DFT results

At the LDA level, a (0001) slab of ilmenite-type MgSnO<sub>3</sub> (9.3 Å film) shows an electron affinity of 3.15 eV. According to MACE-MPA-0 (machine-learned potential), substitutional silicon on the carbon site (Si<sub>C</sub>) in Ti<sub>3</sub>AlC<sub>2</sub> [P6<sub>3</sub>/mmc] (1 in 16) has a ΔE<sub>sub</sub> of 3.54 eV. According to MACE-MPA-0 (machine-learned potential), a (100) slab of CrNbO<sub>4</sub> [I-4m2] (5.8 Å film) has a γ<sub>surf</sub> of 1.02 J/m^2. At the PBE level, a sheet of HfZrSeO5 shows an average nearest-neighbor distance of 1.944 Å, a vertical distance between the top and bottom atoms of 5.205 Å, a lattice parameter a of 3.312 Å, a length of lattice vector b of 4.086 Å and an avg. NN distance (O) of 1.857 Å. According to PW91, a (110) slab of zinc-blende CuBr (3.9 Å film) has a calculated direct gap E<sub>g</sub>,dir of 1.891 eV. Experimentally, bulk CuBr (zinc blende, F-43m) has a band gap of 2.91 eV (300 K). At the PBE level, ordered Si<sub>0.5</sub>Ge<sub>0.375</sub>Sn<sub>0.125</sub> [Pm] (under +0.75% of biaxial strain in the (100) plane (on the ordered crystal's own axes)) shows a lattice parameter a of 6.616 Å, a length of lattice vector b of 4.044 Å and a c of 7.035 Å. At the PET-MAD-S 1.6 (machine-learned potential) level, a (100) slab of MoRuN<sub>2</sub> [Pnnm] (9.9 Å film) shows a γ<sub>surf</sub> of 1.05 J/m^2. At the PBE+D3(BJ) level, HfPt2Se6 [C2/m] shows a K<sub>0</sub> of 41 GPa. At the PW91 level, the (0001) surface of beta-Si3N4 [P63/m] (4.4 Å film) (remark: doubtful: it includes the strain energy of another functional's geometry) shows a γ<sub>surf</sub> of 2.84 J/m^2. In the lab, Si3N4 (phase not stated) shows a mean surface energy of 1.8 J/m² (powder, clean, not oxidised). At the PW91 level, a slab model of the (110) surface of IrCoAl<sub>2</sub> (about 8 Å thick) shows a D(E) averaged from about 0.2 eV below to about 0.2 eV above E<sub>F</sub> of 0.611 states/eV per atom. At the PBEsol level, a neutral gallium vacancy (V<sub>Ga</sub>) in ordered Sc<sub>0.5</sub>Ga<sub>0.25</sub>Al<sub>0.25</sub>N [I-4] (32-atom cell, from the pure elements) shows an E<sub>form</sub> of 7.73 eV. At the PBE level, the (110) surface of CsCl-type CsI [Pm-3m] (16.5 Å film) shows a valence band maximum below the vacuum level of 4.95 eV. In experiments on CsI (Pm-3m), the ionisation energy is 6.4 eV (photoemission threshold).